Calculated properties

- Cr2Fe in Cmcm: OFR2 average DOS within approximately ±0.2 eV of the Fermi level 1.067 states/eV per atom, spin polarisation of the electronic states near the Fermi level 37.46 %, maximum atom-resolved spin moment 1.765 μB
- Sb2CrO2S3 in I4/mmm: LDA (remark: doubtful: it includes the strain energy of another functional's geometry) E_form -0.82 eV per atom